compound & symmetry & system & theory & computed band gap [eV] \\
\hline
BaPt2Zn4 & P42/mnm & (100) surface, 11.8 Å film & DFT-HSE06 & 0.00 \\